Calculated properties

| crystal | symmetry | case | method | remark | result |
|---|---|---|---|---|---|
| Cs2Ni3S4 | Fmmm | neutral S-on-Ni antisite (site 2 of 2), 36-atom cell | HSE06 | - | theoretical widest gap near the Fermi level 2.391 eV; theoretical gap between filled and empty levels 2.391 eV |
| CoSn4 | P4/nbm | (100) surface, 6.2 Å film | PBEsol | - | magnetic moment 0.1 μB per atom |
| CrP2 | C2/m | (100) surface, 7.1 Å film | PBEsol | - | work function 4.7 eV |
| thortveitite-type In2Si2O7 | - | Ti substitutional on In (Ti_{In}), 1/8 substitution | r²SCAN+D3(BJ) | - | net spin moment of the cell 1 μB; largest spin moment on one atom 0.761 μB |
| LiNbO3-type MgTiO3 | R3c | Cr substituting for Ti, 1 in 8 | r2SCAN | doubtful: differences from other cells or methods may come from unequal k-meshes, smearings or other settings | largest spin moment on one atom 1.724 μB |
| VS2N3Br2 | P-1 | - | B1WC | - | theoretical widest gap near the Fermi level 1.678 eV; theoretical gap between filled and empty levels 1.678 eV |
| Zn4Hf3SnO12 | P-1 | - | r2SCAN | - | volume 11 Å³ per atom |
| MgHfPt2Bi2 | I-42d | (110) surface, 4.6 Å film | PBEsol | - | surface energy 1.0 J/m² |
| Ba2MgAg7 | P-4m2 | Au substituting for Mg, 1 in 4 | PET-OMat-S (machine-learned potential) | - | substitution energy -0.1 eV |
| Hf2GeN | P63/mmc | C substitutional on N (C_{N}), 1/8 substitution | vdW-DF3-opt2 | - | density of states within about 0.4 eV of the Fermi level 0.373 states/eV per atom |
| TaMnB4 | P6/mmm | neutral missing B atom (v_{B}), cell size N_atoms = 48 | r2SCAN | - | density of states within about 0.4 eV of the Fermi level 0.250 states/eV per atom; spin polarisation near the Fermi level 5.76 %; largest spin moment on one atom 3.082 μB |
| HfZrSe3Te | P-3m1 | neutral Zr vacancy, 36-atom cell, from the pure elements | HSE06+D3(BJ) | doubtful: it includes the strain energy of another functional's geometry | formation energy 5.7 eV |
| Nb5Si3 | Fmmm | Au substitutional on Si (Au_{Si}) (site 2 of 3), 1/12 substitution | MACE-MPA-0 (machine-learned potential) | - | substitution energy 2.7 eV |
| YMnVSi2 | I-4m2 | - | PET-OMat-S (machine-learned potential) | - | volume 16 Å³ per atom |
| Cd5Hg3S8 | P3m1 | Te substituting for S (site 3 of 8), 1 in 24 | PBEsol+D3(BJ) | doubtful | theoretical widest gap near the Fermi level 0.232 eV |
| lithium-intercalated graphite (LiC6) | - | (10-10)-oriented surface, 11.2 Å slab | r2SCAN | - | mean distance to the nearest neighbour 1.510 Å; distance between the film's outermost nuclei 9.820 Å; shortest distance between two atoms 1.289 Å |
| chalcopyrite MgSiP2 | I-42d | Ni substituting for Si, 1 in 16 | DSH | - | net spin moment of the cell 2 μB; largest spin moment on one atom 1.655 μB |
| SrAu2SiSe4 (100) surface | I222 | 6.6 Å slab | r2SCAN | - | surface energy 0.3 J/m² |
| La3Ga4Cl | I4/mcm | In substitutional on Ga (In_{Ga}), 1/16 substitution | MACE-MPA-0 (machine-learned potential) | - | substitution energy 0.4 eV |
| Ag2HgBr2I2 | P2 | neutral interstitial Hg (Hg_{i}), cell size N_atoms = 28 | DSH | - | theoretical gap between filled and empty levels 2.190 eV |
| La3CoGaS7 | P63 | neutral Cu interstitial, 24-atom cell | TASK | - | net spin moment of the cell 5 μB; largest spin moment on one atom 2.324 μB |
| Ga3AlNP3 | Pmm2 | Ge substitutional on Al (Ge_{Al}), 1/4 substitution | HSE06 | - | substitution energy 2.2 eV |
| MgSn5 | P-62m | neutral missing Sn atom (v_{Sn}) (next to 2 Mg and 10 Sn), cell size N_atoms = 36 | r2SCAN | doubtful: the cells may differ in a second way, such as a distortion that only some of them made, so their differences needn't come from the stated change | mean outward shift of the defect site's first shell of neighbours -0.069 Å; largest shift of a host atom 0.339 Å |
| MgPt2In | I4/mmm | (100) surface, 4.2 Å film | r2SCAN | doubtful | density of states within about 0.2 eV of the Fermi level 0.377 states/eV per atom |
| Ti3VSi2Ge2 | Pmmm | neutral antisite vanadium on the Ti sublattice (site 2 of 3), cell size N_atoms = 32 | r2SCAN | - | density of states within about 0.4 eV of the Fermi level 0.602 states/eV per atom |
| Ca3MnGa3Ge2 | - | slab cut parallel to the (10-10) plane, around 12 Å in thickness, indices relative to the ordered structure's axes, outermost Ca exchanged for Y | PBEsol | - | mean distance to the nearest neighbour 2.726 Å; height between the outermost atoms 10.56 Å; distance from a replaced site to the nearest atom of the rest of the film 2.747 Å |
| Y2TeSe | P63/mmc | P substituting for Se, 1 in 8 | r²SCAN+D3(BJ)-ATM+SOC | - | density of states within about 0.4 eV of the Fermi level 0.339 states/eV per atom |
| InGa3 | - | (100) film, about 8 Å thick ({110} on the underlying tetragonal axes) | HSE06 | - | work function 4.2 eV |
| CdSnGe2O6 (001) surface | C2/c | 5.3 Å slab | PBEsol | - | surface energy 0.4 J/m² |
| Zr4S7Se | Cm | sheet, 3 layers | r²SCAN+D3(BJ) | - | hole mass (harmonic mean over directions) 0.283 m_e |
| Ge8S3Se5 | Pm | As substitutional on S (As_{S}) (site 2 of 3), 1/6 substitution | r²SCAN+rVV10 | - | lattice constant a 4.384 Å; lattice constant b 3.758 Å; lattice constant c 21.89 Å; mean distance from the doped site to its 3 nearest neighbours 2.630 Å; change in volume per atom -0.567 % |
| NiNbP2 | P63/mmc | - | HSE12 | - | theoretical band gap 0.0 eV |